triclinic Ca2Fe3O8 (010) surface (P-1, triclinic), terminated by O over O and Fe by r2SCAN+U → surface energy γ 0.83 J/m²
hexagonal Ba3CrS5 (10-10) surface (P63/mcm, hexagonal), terminated by Ba over S by DFT (r2SCAN) → surface energy γ 0.46 J/m²
Ag2TeSeS2 (Cc), (010) surface, ending in S over Ag by r2SCAN+rVV10 → surface energy γ 0.51 J/m²
tetragonal GeVO4 (110) surface (I41md, tetragonal), terminated by 2 O over GeV by r2SCAN+U → surface energy γ 1.18 J/m²
tetragonal YNb2Al4 (101) surface (I4/mmm, tetragonal), terminated by 2 Al over Nb by DFT (r2SCAN) → surface energy γ 1.85 J/m²
melilite-type Ba2CoSi2O7 (001) surface, terminated by 2 Ba over 2 O by r2SCAN+U → surface energy γ 0.98 J/m²
Ta2B (I4/mcm), (100) surface, ending in half a plane of B over Ta by DFT (r2SCAN) → surface energy γ 3.44 J/m²
hexagonal ThAu2 (10-11) surface (P6/mmm, hexagonal), terminated by Au over Th by DFT (r2SCAN) → surface energy γ 1.13 J/m²
Ru2TiSi (Fm-3m), (111) surface, ending in half a plane of Ti over Ru by DFT (r2SCAN) → surface energy γ 3.20 J/m²
ZnScRhO4 (Imma), (011) surface, ending in half a plane of Sc over Zn by DFT (r2SCAN) → surface energy γ 1.69 J/m²
orthorhombic ScCoSi (100) surface (Pnma, orthorhombic), terminated by Sc over Co by DFT (r2SCAN) → surface energy γ 2.07 J/m²
monoclinic BaV(PO4)2 (100) surface (C2/m, monoclinic), terminated by O over O by r2SCAN+U → surface energy γ 0.84 J/m²
orthorhombic HfCoSi (101) surface (Pnma, orthorhombic), terminated by Hf2Si over Co by DFT (r2SCAN) → surface energy γ 2.18 J/m²
hexagonal TlBi2 (10-11) surface (P6/mmm, hexagonal), terminated by Bi over Tl by r2SCAN+rVV10 → surface energy γ 0.45 J/m²
tetragonal NdRh2P2 (101) surface (P4/nmm, tetragonal), terminated by a half-occupied layer of Nd over RhP by DFT (r2SCAN) → surface energy γ 1.24 J/m²
monoclinic Yb2Cr2C3 (100) surface (C2/m, monoclinic), terminated by a half-occupied layer of C over Yb by DFT (r2SCAN) → surface energy γ 2.01 J/m²